{"compound": "Pb₂MgS₂Se", "space_group": "P3m1", "method": "PET-OMAD-S (machine-learned potential)", "Hill-averaged shear modulus GH [GPa]": 29.95, "Young's modulus (Voigt–Reuss–Hill average) [GPa]": 76.26, "C11 [GPa]": 87.00, "C12 [GPa]": 33.00, "C13 [GPa]": 43.39, "C33 [GPa]": 92.92}
{"compound": "Fe₂PtNi", "space_group": "R3̄m", "method": "SevenNet-0 (machine-learned potential)", "Hill-averaged shear modulus GH [GPa]": 39.21, "Young's modulus (Voigt–Reuss–Hill average) [GPa]": 110.2, "C11 [GPa]": 253.3, "C12 [GPa]": 155.0, "C13 [GPa]": 142.6, "C33 [GPa]": 383.5}
{"compound": "BeCd₂O₃", "space_group": "Imm2", "method": "MACE-MPA-0 (machine-learned potential)", "Hill-averaged shear modulus GH [GPa]": 39.55, "Young's modulus (Voigt–Reuss–Hill average) [GPa]": 106.8}
{"compound": "BAlSb₂", "space_group": "P4̄m2", "method": "PET-OMat-S (machine-learned potential)", "Hill-averaged shear modulus GH [GPa]": 37.48, "Young's modulus (Voigt–Reuss–Hill average) [GPa]": 94.87, "C11 [GPa]": 114.1, "C12 [GPa]": 34.13, "C13 [GPa]": 49.13, "C33 [GPa]": 115.5}
{"compound": "ordered AlP₀.₂₅As₀.₅Sb₀.₂₅", "space_group": "R3m", "method": "MACE-MPA-0 (machine-learned potential)", "Hill-averaged shear modulus GH [GPa]": 33.13, "Young's modulus (Voigt–Reuss–Hill average) [GPa]": 86.71, "C11 [GPa]": 124.7, "C12 [GPa]": 52.34, "C13 [GPa]": 47.49, "C33 [GPa]": 135.6}
{"compound": "ordered In₀.₅Al₀.₅BN₂", "space_group": "P3m1", "method": "MACE-MPA-0 (machine-learned potential)", "Hill-averaged shear modulus GH [GPa]": 69.32, "Young's modulus (Voigt–Reuss–Hill average) [GPa]": 187.6, "C11 [GPa]": 310.4, "C12 [GPa]": 151.8, "C13 [GPa]": 130.8, "C33 [GPa]": 495.0}
{"compound": "ordered GeTe₀.₅S₀.₅", "space_group": "P4/mmm", "method": "PET-OMat-S (machine-learned potential)", "Hill-averaged shear modulus GH [GPa]": 30.38, "Young's modulus (Voigt–Reuss–Hill average) [GPa]": 76.24, "C11 [GPa]": 90.94, "C12 [GPa]": 55.04, "C13 [GPa]": 9.12, "C33 [GPa]": 137.6}
{"compound": "Ru₂Rh₃CoAl₆", "space_group": "Pmmm", "method": "MACE-MPA-0 (machine-learned potential)", "Hill-averaged shear modulus GH [GPa]": 124.5, "Young's modulus (Voigt–Reuss–Hill average) [GPa]": 309.1, "Voigt-Reuss-Hill Poisson ratio ν_VRH": 0.241, "longitudinal sound speed in the polycrystalline material [km s⁻¹]": 6.912, "transverse acoustic velocity vT in polycrystalline form [km s⁻¹]": 4.035, "Debye characteristic temperature from elastic data [K]": 563.2}
{"compound": "Pb₃SnTi₂O₉", "space_group": "P3̄m1", "method": "SevenNet-l3i5 (machine-learned potential)", "Hill-averaged shear modulus GH [GPa]": 73.77, "Young's modulus (Voigt–Reuss–Hill average) [GPa]": 183.9, "C11 [GPa]": 238.8, "C12 [GPa]": 85.56, "C13 [GPa]": 65.11, "C33 [GPa]": 191.0}
{"compound": "CoNbSi₂", "space_group": "Pmmm", "method": "PET-OMat-S (machine-learned potential)", "Hill-averaged shear modulus GH [GPa]": 49.52, "Young's modulus (Voigt–Reuss–Hill average) [GPa]": 135.8, "Voigt-Reuss-Hill Poisson ratio ν_VRH": 0.371, "longitudinal sound speed in the polycrystalline material [km s⁻¹]": 6.113, "transverse acoustic velocity vT in polycrystalline form [km s⁻¹]": 2.770, "Debye characteristic temperature from elastic data [K]": 391.6}
{"compound": "fcc La", "space_group": "Fm-3m", "method": "MACE-MPA-0 (machine-learned potential)", "Hill-averaged shear modulus GH [GPa]": 16.61, "Young's modulus (Voigt–Reuss–Hill average) [GPa]": 40.20, "C11 [GPa]": 36.64, "C12 [GPa]": 16.38, "C44 [GPa]": 23.14, "measured": "C11 = 34.5 GPa (fcc, single crystal, 298 K, metastable fcc phase), C12 = 20.4 GPa (fcc, single crystal, 298 K, metastable fcc phase), C44 = 18 GPa (fcc); La (P63/mmc): Young's modulus = 37.46 GPa (polycrystal, 298 K); La (dhcp, P63/mmc): shear modulus = 14.9 GPa"}
{"compound": "PdNi₃GeSi", "space_group": "P3m1", "method": "PET-OMat-S (machine-learned potential)", "Hill-averaged shear modulus GH [GPa]": 52.38, "Young's modulus (Voigt–Reuss–Hill average) [GPa]": 142.5, "C11 [GPa]": 282.0, "C12 [GPa]": 184.4, "C13 [GPa]": 114.4, "C33 [GPa]": 199.8}